DFT results

monoclinic zirconia, strontium-for-zirconium substitution paired with a nitrogen-for-oxygen substitution, in its lowest form at each charge / HSE06 hybrid DFT (remark: the supercell may bias an open shell's anisotropy; not checked against measurements) / ∂E^f/∂ε_biax, (001) plane, tensile ε > 0, q = +2, E_F = VBM -144 meV/% / strain sensitivity of the charged-state formation energy at the VBM, q = +2, uniaxial tensile stress along [100], signed per unit tensile strain -64 meV/%